Crystal	Symmetry	System	Functional	Remark	Result
*CHCCHCO → *CHCCHC + *O over Rh(111)	-	-	rev-vdW-DF2	-	C-O distance in the transition state (breaking bond) 1.93 Å; magnitude of the transition state's imaginary frequency (rigid slab) 440 cm-1; net Bader charge on the adsorbate in the transition state -1.02 e; zero-point correction to the forward barrier -0.05 eV
Cu interstitial in a-MoN	-	relaxed from the largest voids, mean over sites	r²SCAN	not checked against measurements; a learned potential made the glass	solution energy (against bulk Cu) 0.94 eV
Mo2C (dimolybdenum carbide)	Pbcn	Ni diffusion via vacancies, on Mo's site, paired with a vacancy of Mo, axes a < c < b	RPBE on r2SCAN geometries	the same calculation in r2SCAN missed its lab check; a lower path may be missing	activation energy of diffusion at a fixed vacancy concentration 2.41 eV
reaction star-C4* → CCC* + C* on Ru/Si-terminated CsCl-type RuSi(110)	-	star-C4: three bare carbon atoms around a fourth	r2SCAN+rVV10//rev-vdW-DF2	not checked against measurements	reaction energy (each species adsorbed separately) -0.39 eV
the gas-phase dissociative ionization e⁻ + TiF2(NMe2) → TiF(NMe2)⁺ + F + 2 e⁻	-	-	PBE0-D3(BJ)//ωB97X-D3(BJ)	not checked against measurements	thermochemical threshold energy at 0 K 12.93 eV
bare Ru(0001)	-	reaction C2H5O* + H2 → EtOH + H* at a full inhibitor layer of ethanol (bound by EtOH → C2H5O* + ½ H2; 5.7 per nm²), 1.57 nm² cell	optB88-vdW//r2SCAN+rVV10	r2SCAN+rVV10 missed its lab check on layers' densities and losses; a barrierless path may exist; a higher saddle may lie on the way; includes a rearrangement of the surface; the adsorbed molecule has a nearly broken bond	activation barrier (from the adsorbed state) 0.29 eV
aqueous reaction HF + H4O4Si2 (SMILES O[Si]1(O)O[SiH2]O1) → SiF(OH)2(OSiH2OH)	-	undissociated molecules at 1 mol/L in pure water, no explicit solvent	ωB97M-V/SMD//B3LYP-D4	checked against only a few measurements; the continuum hydrates HF too weakly	Gibbs energy of reaction at 25 °C -117.2 kJ/mol; electronic energy of reaction -151.2 kJ/mol
an O vacancy near the interface of amorphous HfO2 on amorphous Al2O3	-	1.0 Å into the amorphous Al2O3 from interface 2, at a site bonded to 2 Al + 1 Hf	HISS	one site in one model; a metastable level in HSE06; the same calculation in HSE06 missed its lab check	transition level above valence band of amorphous HfO2 (+1/0) 4.06 eV